Calculated properties

DFT-r2SCAN predicts that orthorhombic BiMgZnO4 [Imma, orthorhombic] has a minimum zinc–oxygen bond distance d_min of 2.01 Å, a minimum magnesium–oxygen bond distance d_min of 2.10 Å and a minimum bismuth–oxygen bond distance d_min of 2.20 Å. r²SCAN+rVV10 gives Ga2GePo [I-42d] a minimum gallium–germanium bond distance d_min of 2.44 Å and a minimum gallium–polonium bond distance d_min of 2.82 Å.